Computed values

At the derived from perturbation theory for the dielectric response (r2SCAN) level, Cu2ZrSeI4 (space group I4) shows a maximum refractive index n over all polarization directions of 3.02 and a max. principal BEC of Zr of 8.92 e. According to derived from perturbation theory for the dielectric response (r2SCAN), tetragonal TlInTe2 (space group I4/mcm) has a maximum refractive index n over all polarization directions of 3.48 and a mean Born effective charge Z* of indium of 2.93 e.